Calculated properties

r2SCAN+U predicts that GaV2O4 (space group C2/c) (remark: not an altermagnet) has a transport spin polarization for the optimal current direction of 0.00 %, a largest altermagnetic band splitting of 0.00 eV and a mean altermagnetic spin-splitting energy ⟨ΔE⟩ of 0.000 eV.
derived from r2SCAN and from the RPA on formation and cohesion (on r2SCAN's orbitals) predicts that θ-TaN has a RPA–DFT formation energy discrepancy of 0.08 eV per atom.
r²SCAN gives Co$_3$La$_2$O$_7$ (space group P2$_1$) a modulus of rigidity of 39 GPa and a Young's modulus of elasticity of 106 GPa.
r²SCAN predicts that VCrGe2 (space group P21) has a mass density of 7.14 g cm⁻³, a decomposition energy (negative if stable) of 61 meV/atom, an E$_{coh}$ of 4.09 eV per atom and a D(E$_F$) of 0.39 per eV per atom.
r2SCAN+rVV10 gives Nb$_2$GaAgS$_5$ (space group Pmn2$_1$) a volume of 19 Å3/atom.
r²SCAN gives SrMgIn (space group Pnma) (no spin) a formation energy from the elements of -0.4 eV per atom.
r2SCAN+rVV10 predicts that GaInTe$_3$ (space group Cm) has a total magnetic moment per atom of 0.0 μB per atom.
PBEsol predicts that Fe$_2$MoW (space group R3m) (remark: the magnetic order is undecided) has a max. atomic moment of 1.42 μB, a magnetization of 0.00 T, a spin polarization ratio at the Fermi energy (absolute value) of 0.00 % and a lowest energy among non-FM spin configurations, referenced to FM of -7 meV per magnetic atom.
r2SCAN+rVV10 gives RaTe$_3$ (space group P4$_2$/ncm) a modulus of rigidity of 11 GPa and a Young's modulus of elasticity of 29 GPa.
r2SCAN+rVV10 gives Ni2Cr2Se5 (space group C2/m) a formation energy from the elements of -0.6 eV per atom.
r2SCAN+rVV10 predicts that Ta3Bi5 (space group P4/mmm) has a mass density of 11.77 g cm⁻³, a decomposition energy (negative if stable) of 46 meV/atom, an E$_{coh}$ of 4.67 eV per atom and a D(E$_F$) of 0.78 per eV per atom.
r2SCAN+U predicts that SrCuFeO3 (space group Cmce) has a formation energy from the elements of -1.9 eV per atom.
r²SCAN gives the (01$\bar{1}$8) face of ScMgNaTe$_3$ (space group R3m) a surface energy per unit area of 0.4 J m-2.
r²SCAN gives Ba4Y2Ti4O15 (space group R3) a formation energy from the elements of -3.5 eV per atom.
r²SCAN gives Ti$_2$Hf$_2$ScAuBa$_6$O$_{18}$ (space group Immm) a mass density of 7.30 g cm⁻³, a decomposition energy (negative if stable) of 13 meV/atom and an E$_{coh}$ of 6.22 eV per atom.
r²SCAN gives Al$_2$Ga$_4$Te$_3$S$_3$ (space group Cm) a high-frequency dielectric constant ε$_∞$ (r2SCAN) of 7.14.
r²SCAN predicts that Mo$_3$AlN$_5$ (space group Pmc2$_1$) has a mass density of 7.01 g cm⁻³, a decomposition energy (negative if stable) of 56 meV/atom, an E$_{coh}$ of 5.68 eV per atom and a D(E$_F$) of 0.12 per eV per atom.
r2SCAN+U gives TiFe$_2$BaO$_6$ (space group Cm) a calculated E$_g$ (direct) of 0.82 eV.
r²SCAN predicts that MgSc2ON2 (space group P21/m) has a bulk modulus K of 184 GPa.
r²SCAN gives MoMgBaO$_5$ (space group P2$_1$/c) a formation energy from the elements of -2.7 eV per atom.
HSE06 gives ThGaSi (space group Imma) a calculated band gap of 0.0 eV.
r2SCAN+DMFT at 600 K with a fixed double counting gives GdTi4Fe5 (space group P4/m) (double counting: fixed, bands: r2scan, kelvin: 600) a DMFT magnetic-ion character of the band-edge states (lesser of the two edge values, 0 if there is no gap or a broad band defines it) of 0.00 %.
r²SCAN gives ScZnO$_2$ (space group P2/m) a volume of 15 Å3/atom.
r²SCAN gives Sc$_2$BaSe$_4$ (space group P2/m) a formation energy from the elements of -2.1 eV per atom.
r²SCAN predicts that HfInAg$_3$O$_5$ (space group P4mm) has a mass density of 7.99 g cm⁻³, a decomposition energy (negative if stable) of 306 meV/atom, an E$_{coh}$ of 4.53 eV per atom and a D(E$_F$) of 0.30 per eV per atom.
r2SCAN+rVV10 predicts that HfS$_2$ (space group P6$_3$/mmc) has a formation energy from the elements of -1.6 eV per atom.
r²SCAN gives Ti$_3$LaBa$_2$H$_3$O$_6$ (space group P4/mmm) a total magnetic moment per atom of 0.0 μB per atom.
r²SCAN gives Yb2MoN4 (space group Fd-3m) a formation energy from the elements of -1.0 eV per atom.
r²SCAN predicts that Sc20Mn3Ni4 (space group Amm2) (remark: the magnetic order is undecided) has a max. atomic moment of 3.87 μB, a magnetization of 0.00 T, a spin polarization ratio at the Fermi energy (absolute value) of 0.00 % and a lowest energy among non-FM spin configurations, referenced to FM of -73.1 meV per magnetic atom.
r²SCAN gives Ag$_2$Mg (space group Cmcm) (spin-restricted) a volume of 18 Å3/atom.
r²SCAN gives LiAg2F6 (space group P321) a total magnetic moment per atom of 0.0 μB per atom.
r²SCAN gives the (100) face of VGaO$_4$ (space group I$\bar{4}$) a surface energy per unit area of 0.7 J m-2.